* chalcopyrite ZnSiAs₂: PBEsol on HSE06 bands+SOC 300 K electron mobility averaged over x, y and z 418.9 cm² V⁻¹ s⁻¹, in-plane (basal) electron mobility at 300 K 500.2 cm² V⁻¹ s⁻¹, electron mobility (∥ c, 300 K) 256.4 cm² V⁻¹ s⁻¹, one-third of the trace of the hole mobility tensor at 300 K 662.3 cm² V⁻¹ s⁻¹, hole mobility in the ab plane at 300 K 545.4 cm² V⁻¹ s⁻¹, hole drift mobility μp (∥ c, T = 300 K) 896.0 cm² V⁻¹ s⁻¹ [experimental value: electron mobility 40 cm²/(V s) (1e+09 carriers per cm³, 298 K, n-type, non-stoichiometric), electron mobility 40 cm²/(V s) (300 K, undoped), hole mobility 50 cm²/(V s) (chalcopyrite, 298 K), hole mobility 50 cm²/(V s)]
* trigonal RbGeSbBr₆ in P312, ε_[0001] = +2%, uniaxial: r²SCAN+D3(BJ)-ATM average high-frequency dielectric constant 3.759, isotropically averaged refractive index n(λ → ∞) 1.939, refractive index difference ne − no -0.308
* tetragonal Hf₄RhAg in P4/mmm: MACE-MPA-0 (machine-learned potential) highest Γ-point phonon frequency of the simulation cell 160.8 cm^-1
* trigonal Sn₂Si₃C₄Ge in P3m1: PET-MAD-S 1.6 (machine-learned potential) B0 142 GPa
* trigonal InAlMo₂O₈ in P-3m1: r²SCAN mean atomic volume 16.2 Å3/atom
* tetragonal ordered Mg₀.₂Cd₀.₈Se in I-4: GGA-PBEsol B0 51 GPa
* B2 MnPd: r²SCAN (remark: not the ground state) cell length a 3.111 Å, density ρ 8.902 g/cm³, mean nearest-neighbour distance 2.694 Å, shortest Pd–X distance (X in the first shell) 2.694 Å, maximum first-shell bond length around palladium 2.694 Å [experimental value: a = 3.16 Å (β, CsCl type, approximate)]
* Hf2CTe in R-3m: r²SCAN (remark: doubtful) Drude ħω_p (c-axis component) 1.718 eV, product of resistivity and electron mean free path, averaged over directions 27.69 10⁻¹⁶ Ω m², ρλ along the c-axis 63.04 10⁻¹⁶ Ω m²